Computed values

r2SCAN predicts that Nb5 O10 Rb2 Ti2 [I4/mmm] has a shear modulus μ of 59 GPa and an elastic modulus (E) of 151 GPa.

r2SCAN predicts that Cs1 Ge1 Pd3 Si1 [P-6m2] has a shear modulus μ of 26 GPa and an elastic modulus (E) of 71 GPa.

r2SCAN predicts that N7 Nb8 O9 [Pmm2] has a shear modulus μ of 58 GPa and an elastic modulus (E) of 157 GPa.

r2SCAN gives ScWB3 [Cmcm] a shear modulus μ of 235 GPa and an elastic modulus (E) of 543 GPa.

r2SCAN predicts that Gd1 Lu1 O5 Si1 [P2_1/c] has a shear modulus μ of 62 GPa and an elastic modulus (E) of 163 GPa.

r2SCAN gives Rb5Ba3WSb3O16 [P1] a shear modulus μ of 20 GPa and an elastic modulus (E) of 52 GPa.

r2SCAN predicts that Ge1 Ir2 Sb1 [P2_1/m] has a shear modulus μ of 75 GPa and an elastic modulus (E) of 198 GPa.

r2SCAN predicts that Li6Si2O7 [R-3] has a shear modulus μ of 33 GPa and an elastic modulus (E) of 87 GPa.

r2SCAN+rVV10 gives Al1 Br4 I2 Ir1 [C2/c] a shear modulus μ of 13 GPa and an elastic modulus (E) of 32 GPa.

r2SCAN predicts that ScCoC2 [Amm2] has a shear modulus μ of 104 GPa and an elastic modulus (E) of 264 GPa.

r2SCAN+U gives Ga1 K1 Ni2 O6 [P-31m] a shear modulus μ of 32 GPa and an elastic modulus (E) of 84 GPa.

r2SCAN predicts that MgMn2O4 [I41/amd] has a shear modulus μ of 59 GPa and an elastic modulus (E) of 156 GPa.